Calculated properties

## amorphous Si3N4 with 4.3 NH2 and 4.3 NH per nm², N atom (bonded to 2 C and Zr; one of 2 alike) of intact adsorbed ZrCp(NMe2)3, coverage 0.86 per nm²
PBEsol ΔSCF on r2SCAN+rVV10 geometries results
remark: not checked against measurements; one small patch, and a learned potential made the glass; the surface is metastable, as it has a lower form; partly dissociated, with a bond stretched by over 18%; a bond of the surface opens
N 1s core-level binding-energy shift relative to N bonded to 2 C and Zr in gaseous ZrCp(NMe2)3, averaged over 3 such atoms: -0.50 eV

## distorted, bare (100) slab of cubic TaN, N atom (bonded to 2 C and Hf) of intact adsorbed Hf(NMe2)4, θ = 0.65 nm⁻²
PBEsol ΔSCF on r2SCAN+rVV10 geometries results
remark: not checked against measurements; the thin slab distorts; the surface is metastable, as it has a lower form; the slab is probably too thin, so it may be 0.4 eV off; the hole is probably overscreened in this small cell; a charge-transfer final state, so the main line may lie higher
work-function-corrected N 1s BE shift (adsorbate-free surface Φ added) relative to N bonded to 2 C and Hf in gas-phase TDMAHf: -0.46 eV

## GaN (gallium nitride), Ir interstitial, charge -1, atom: N with 3 Ga at 1.85 to 1.95 Å and 1 Ir at 2.10 Å, 2.1 Å from the defect
r2SCAN ΔSCF results
remark: such values missed their lab check
N 1s XPS chemical shift relative to the defect-free host: -1.43 eV
initial-state N 1s binding-energy shift with respect to the pristine crystal: -1.20 eV
final-state relaxation contribution to the N 1s BE shift from the perfect-lattice value: -0.23 eV

## (-111)-oriented monoclinic ZrO2 after surface hydroxylation (4.5 × 10¹⁴ OH/cm² in bridging sites), N atom (in C11H24HfN3; bonded to H, 2 C and Hf; donating an H bond to O) of reacted HfCp(NMe2)3 (turned into C11H24HfN3 (with H from the slab, on O)), θ = 0.75 nm⁻²
r2SCAN ΔSCF on r2SCAN+rVV10 geometries results
remark: not checked against measurements; other products may be lower
core-level N 1s binding-energy shift relative to N bonded to 2 C and Hf in gaseous HfCp(NMe2)3, a mean over 3 such atoms: 1.04 eV
ΔBE_initial(N 1s) vs. N bonded to 2 C and Hf in gas-phase HfCp(NMe2)3, 3-atom mean: 1.52 eV
final-state (screening) part of the N 1s shift relative to N bonded to 2 C and Hf in gaseous HfCp(NMe2)3, a mean over 3 such atoms: -0.48 eV

## Cl-terminated Si(100)-(2×1) (one Cl per dimer atom), N atom (in C6H18AlN3; bonded to 2 C and Al, and to Si of the surface) of reacted Al(NMe2)3 (turned into C6H18AlClN3 (with Cl from the slab, on Si)), θ = 0.85 nm⁻²
HSE06 ΔSCF on r2SCAN+rVV10 geometries results
remark: not checked against measurements; other products may be lower
shift in nitrogen 1s binding energy from that of N bonded to 2 C and Al in vapor-phase tris(dimethylamino)aluminum (TDMAA): 1.21 eV

## Si3N4-covered Si(111), N atom (bonded to 2 H at 1.03 to 1.04 Å and 2 Si at 1.82 to 1.83 Å; bonded to the added H; 3.0 Å into the amorphous Si3N4 from the interface) at interstitial H (charge +1; 3.3 Å into the amorphous Si3N4 from the interface) in a stack
r2SCAN ΔSCF on HSE06 geometries results
remark: atoms' shifts narrowly missed their lab check; one small model of the interface
N 1s CLS vs. the same atom with the defect absent: 3.11 eV

## bare (010) face of beta-Ga2O3, N atom (bonded to 2 C and Hf, and to Ga of the surface; N-C 1.47 to 1.48 Å, N-Hf 2.52 Å, N-surface Ga 1.94 Å; one of 2 alike) of intact adsorbed Hf(NMe2)4, θ = 0.73 nm⁻²
r2SCAN ΔSCF on r2SCAN+rVV10 geometries results
remark: not checked against measurements; the surface is metastable, as it has a lower form; partly dissociated, with a bond stretched by over 18%; a bond of the surface opens
N 1s XPS peak shift in binding energy, with N bonded to 2 C and one Hf in vapor-phase Hf(NMe2)4 set to zero: 1.45 eV
initial-state N 1s CLS vs N bonded to 2 C and Hf in Hf(NMe2)4(g): 2.54 eV
final-state contribution to the N 1s binding energy shift relative to N bonded to 2 C and Hf in gas-phase Hf(NMe2)4: -1.09 eV

## bare, unpassivated (10-10) AlN, surface N atom (bonded to 3 Al, and to Hf of the adsorbate; 0.2 Å above the adsorbate-free surface's top heavy atom) beside adsorbed HfCp(NMe2)3 (with a ligand detached from its metal), θ = 0.59 nm⁻²
HSE06 ΔSCF on r2SCAN+rVV10 geometries results
remark: its lab check passed, but had no case like this; partly dissociated, with a bond stretched by over 18%; at best metastable, as a reacted form is lower
ΔBE(N 1s) vs. the substrate peak: 0.15 eV

## hydroxylated monoclinic HfO2(-111), with 2.3 terminal OH and 2.3 bridging OH per nm², N atom (in C8H20HfN2; bonded to 2 C and Hf) of the adsorbed product of the step O-H* + O-Hf(NEt2)3* → (O)2Hf(NEt2)2* + HNEt2 (earlier: Hf(NEt2)4 binds at O-H and loses NEt2 as HNEt2), coverage 0.76 per nm²
r2SCAN ΔSCF on r2SCAN+rVV10 geometries results
remark: not checked against measurements; the product may have lower forms
core-level N 1s binding-energy shift relative to N bonded to 2 C and Hf in gaseous Hf(NEt2)4: -0.17 eV
initial-state part of the N 1s shift (relative to N bonded to 2 C and Hf in gaseous Hf(NEt2)4): 0.64 eV

## Si3N4 on polar GaN surfaces, N atom (bonded to 3 Si at 1.69 to 1.83 Å; 2.6 Å from the defect's centre; 5.1 Å into the amorphous Si3N4 from the interface at the Ga face (0001) of GaN) at an N dangling bond (backed by two Si) (charge 0; spin moment 1 μB; 3.3 Å into the amorphous Si3N4 from the interface at the Ga face (0001) of GaN) in a stack
HSE06 ΔSCF results
remark: atoms' shifts narrowly missed their lab check; one small model of the interface; the mean of any spin-split line
N 1s CLS vs. the same atom with the defect absent: -0.05 eV

## α-cristobalite SiO2(101) with 4.9 single silanols per nm², N atom (in C2H7NOSb; bonded to 2 C and Sb; accepting an H bond from O) of the adsorbed product of the step O-Sb(NMe2)2* + H2O → O-Sb(NMe2)(OH)* + HNMe2 (earlier: Sb(NMe2)3 binds at O-H and loses NMe2 as HNMe2), coverage 0.61 per nm²
r2SCAN ΔSCF on r2SCAN+rVV10 geometries results
remark: not checked against measurements; the product may have lower forms; less sure, as electrons probably drifted into a level that the hole pulls down
core-level N 1s binding-energy shift (relative to N bonded to 2 C and Sb in gaseous Sb(NMe2)3): 1.27 eV
final-state (screening) part of the N 1s shift (relative to N bonded to 2 C and Sb in gaseous Sb(NMe2)3): -0.42 eV

## layer of SiO2 on top of Si3N4, N atom (bonded to 2 Si at 1.67 to 1.73 Å and 1 Al at 1.85 Å; bonded to the added Al; 2.9 Å into the amorphous Si3N4 from the interface) at a Si dangling bond (backed by three N) with Al in place of the Si (charge -3; spin moment 1 μB; 2.1 Å into the amorphous Si3N4 from the interface) in a stack
r2SCAN ΔSCF on HSE06 geometries results
remark: atoms' shifts narrowly missed their lab check; one small model of the interface; the mean of any spin-split line
N 1s core-level shift with respect to the mean binding energy in the interior of a-Si3N4 without the defect: -2.82 eV

## hexagonal boron nitride, Al-for-B substitution neighboring antisite B on the N sublattice, at the measured lattice, charge -2, atom: N with 2 B at 1.41 Å and 1 Al at 1.77 Å, 1.8 Å from the defect
HSE06 ΔSCF on r2SCAN geometries results
remark: such values missed their lab check
N 1s XPS chemical shift relative to the defect-free host: -2.82 eV

## SiO2 on (1-100)-oriented GaN, N atom (bonded to 1 Si at 1.76 Å and 3 Ga at 1.93 to 2.00 Å; 2.0 Å from the defect's centre; 0.9 Å into the GaN from the interface) at a Ga dangling bond (backed by three N) (charge 0; spin moment 1 μB; 0.7 Å into the GaN from the interface) in a stack
HSE06 ΔSCF results
remark: atoms' shifts narrowly missed their lab check; one small model of the interface; the mean of any spin-split line
N 1s CLS vs. the same atom with the defect absent: -0.05 eV

## a-InGaZnO4 functionalized with OH at 6.9 groups/nm², N atom (bonded to 2 C and Si, and to Ga of the surface) of intact adsorbed SiH2(NEt2)2, θ = 0.43 nm⁻²
PBEsol ΔSCF on r2SCAN+rVV10 geometries results
remark: not checked against measurements; one small patch, and a learned potential made the glass; the surface is metastable, as it has a lower form; at best metastable, as a reacted form is lower; a bond of the surface opens
ΔE_B(N 1s) vs. N bonded to 2 C and Si in gas-phase SiH2(NEt2)2: -0.04 eV

## Ge(100)-(2×1), with one OH and one H on each dimer, and every OH on the same side of the row, N atom (in C8H25HfN4; bonded to 2 C and Hf, and to Ge of the surface) of reacted Hf(NMe2)4 (turned into C8H26HfN4O (with H2O from the slab, on Ge and O)), coverage 0.78 per nm²
HSE06 ΔSCF on r2SCAN+rVV10 geometries results
remark: not checked against measurements; other products may be lower
N 1s XPS peak shift in binding energy, with N bonded to 2 C and one Hf in vapor-phase Hf(NMe2)4 set to zero: 0.36 eV